CsHgTlCl₆ in #149 by GAM => mean clamped-ion dielectric constant 2.956, long-wavelength refractive index n∞ averaged over polarisation directions 1.719
Sc₂BiO₂ in #139, (101) surface plane, 7.0 Å film by r²SCAN+D3(BJ)-ATM (remark: doubtful: the k-mesh, or the interpolation on it, may be too coarse) => E_vac − EF 3.02 eV
Ag2In2S3O in Pm by GW (G0W0 from HSE06) => computed energy band gap 1.80 eV
Ca2MnPd3As4 in P-4m2, Zr substituting for Ca, 1 in 8 by PBEsol+DMFT => largest local d moment surviving at long times in the paramagnet 3.683 μB, max. d-shell μ_inst 3.807 μB
Pt₅Ge in #12, (110) surface plane, 8.9 Å film by BEEF-vdW => E_vac − EF 5.57 eV
MnC₆N₆H₈O₂ in #12, neutral missing H atom (V(H)) (site 3 of 3), 46-atom cell by r²SCAN+rVV10 => total magnetic moment per cell 11 μB, highest spin magnetic moment among all atomic sites 4.383 μB
Ti₂CO in #141, N replacing C (N(C)), 1 in 8 by PBEsol => substitution energy -1.60 eV
ScIn₂AlGaN₅ in #8 by r2SCAN (remark: doubtful) => orientationally averaged effective hole mass (harmonic average) 0.655 m0